Sc5AlGaN7 [R3m] (-1% biaxial strain in the (0001) plane) was studied in GGA-PBEsol (remark: doubtful: the gap is so narrow that the bands may be crossed or inverted), where its calculated band gap equals 0.10 eV.

MgPb2Sn2S5 [R3m] was studied in HSE, where its calculated band gap equals 0.30 eV.